Computed values

When PbB4O7 (Pmn21) is calculated with GGA-PBEsol, the E_f is -2.33 eV per atom. In the lab, it shows a formation enthalpy of -2858 kJ/mol (298 K).
When CuNb2Se12Tl3 (No. 14) is calculated with vdW-DF3-opt2, the computed lowest direct bandgap is 0.92 eV.